At the r2SCAN+rVV10 level, a gain peak (mostly the Si-H stretch of SiH bonded to three Si) in the infrared difference spectrum (after less before, reacting groups only, field normal to the surface, 20 cm-1 line width) of the step NH3(g) → NH2* + H* (at two bonded surface atoms (bare Si and bare Si)) on H-terminated Si(110) (apart from the reaction site) (lateral cell size 1.3 nm²) (remark: not checked against measurements; this method's intensities are noisy on Si and Ge, and weak ones by twofold or more; the product may have lower forms) shows an IR intensity gain per cell, expressed as a single line of equal peak height of 9.0 km/mol.